SiHI2 adsorbed on Ni-terminated δ-Ni2Si(100) (axes b < a < c) precovered with 2.9 PF3 per nm² (1.05 nm² cell) was studied in rev-vdW-DF2 (remark: the layer rearranges into a higher form than its reference, and a lower one may exist), where its minimum bond length from adsorbed-species iodine to surface nickel equals 2.55 Å, its minimum bond length from adsorbed-species silicon to surface nickel equals 2.23 Å, its max. I-Si bond length (adsorbate) equals 2.71 Å and its Si–H bond distance in the adsorbate equals 1.50 Å.